With r²SCAN+rVV10, we obtain for a single Cu adatom on the Mo(110) surface alloy with 25 at.% Bi in the outermost layer (remark: the added element's arrangement is assumed) a distance to the nearest Mo atom (at its lowest site) of 2.57 Å, a height above the clean surface's outermost atom (at its lowest site) of 0.93 Å, a Bader charge (at its lowest site) of -0.27 e and a magnitude of its Hirshfeld spin moment (at its lowest site) of 0.00 μB.